DFT results

| crystal | symmetry | functional | transverse speed of sound in a polycrystal [km/s] | elastic Debye temperature [K] |
|---|---|---|---|---|
| Na2H6SeSO10 | P1, No. 1 | MACE-MPA-0 (machine-learned potential) | 2.207 | 320.3 |
| Sc$_{2}$AlInO$_{6}$ | R3, No. 146 | MACE-MPA-0 (machine-learned potential) | 4.153 | 613.5 |